Ir2 Pt1 (Immm, orthorhombic), constrained to the Ir2Ni lattice by HSE06 => density of states within about 0.2 eV of the Fermi level 0.728 states/eV per atom, mean Fermi velocity 6.562 10⁵ m/s